Calculated properties

We ran DFT (LDA) on orthorhombic Cd3ZnTe2Se2 (Cmm2, orthorhombic) and found that its average volume per atom is 28.6 Å³/atom.

When AlB5Sb6 (Pm) is calculated with rev-vdW-DF2, the average volume per atom is 20.1 Å³/atom.

We ran DFT-PBE on B2 TiAl and found that its average volume per atom is 16.3 Å³/atom.

When cubic La2ScAlO6 (Fm-3m, cubic) is calculated with DFT-PBE, the average volume per atom is 12.2 Å³/atom.

We ran DFT (r2SCAN) on cubic perovskite CaNbO3 and found that its average volume per atom is 12.8 Å³/atom.

When GaAlN2 (Cm) is calculated with DFT-PBEsol, the average volume per atom is 10.9 Å³/atom.

We ran DFT (r2SCAN) on trigonal Ti3V3Al2C4 (P-3m1, trigonal) and found that its average volume per atom is 11.7 Å³/atom.

When layered LiNiO2 is calculated with PET-OMat-S (machine-learned potential), the average volume per atom is 8.7 Å³/atom.

We ran DFT-PBE on monoclinic GaAlSe3 (C2/m, monoclinic) and found that its average volume per atom is 23.1 Å³/atom.

We ran WC on trigonal GaAlSbBi (P3m1, trigonal) and found that its average volume per atom is 30.2 Å³/atom.

We ran DFT-PBE on orthorhombic Ta4RhAl11 (C222, orthorhombic) and found that its average volume per atom is 15.8 Å³/atom.

When tetragonal NaCrN2 (I-42d, tetragonal) (under biaxial strain of -1.6% in the (001) plane) is calculated with SevenNet-l3i5 (machine-learned potential), the average volume per atom is 13.4 Å³/atom.

When trigonal PtNiCu3 (P3m1, trigonal) is calculated with DFT-PBEsol, the average volume per atom is 13.2 Å³/atom.

We ran DFT-PBEsol on monoclinic Hf2ZrTiN4 (P2/m, monoclinic) (under biaxial strain of -2% in the (100) plane) and found that its average volume per atom is 10.8 Å³/atom.

When 2H-SiGe is calculated with DFT-PBE, the average volume per atom is 22.1 Å³/atom.

When monoclinic TaNb3AsP3 (Cm, monoclinic) (under biaxial strain of +1% in the (001) plane) is calculated with CHGNet 0.3.0 (machine-learned potential), the average volume per atom is 16.6 Å³/atom.